Simulation summary

formula  method  Sc-Cl distance in the transition state (breaking bond) [Å]  Cl-Al distance in the transition state (forming bond) [Å]  magnitude of the transition state's imaginary frequency (rigid slab) [cm-1]  net Bader charge on the adsorbate in the transition state [e]  zero-point correction to the forward barrier [eV]
the reaction ScCp2Cl* + Al* → ScCp2* + AlCl* on Al/Sc-terminated Al3Sc(111)  rev-vdW-DF2  4.34  2.79  60  -0.17  -0.05